| Formula | Functional | Remark | Harmonic Gibbs free energy of adsorption at 10 Pa and 200 °C [eV] | Harmonic Gibbs free energy of adsorption at 10 Pa and 300 °C [eV] | Harmonic Gibbs free energy of adsorption at 10 Pa and 400 °C [eV] |
|---|---|---|---|---|---|
| MoOI4 on Si-terminated hexagonal MoSi2(10-11) | r2SCAN+rVV10//rev-vdW-DF2 | the same calculation in rev-vdW-DF2 missed its lab check on binding energies | -2.87 | -2.57 | -2.27 |